(13-41) KIn₃Cl₄ surface [R3m] by r2SCAN+rVV10 (remark: perhaps lowered by a distortion) => γ_surf 0.27 J/m^2
Ba₁₆TiOsW₆O₄₀ [Cm] by DFT-HSE06 => theoretical band gap including spin-orbit coupling 1.98 eV, energy above the convex hull of competing phases 11 meV per atom